YZr5N6 (C2/m), (010) surface, 14.6 Å film; PET-OMat-S (machine-learned potential); surface energy 2.5 J/m²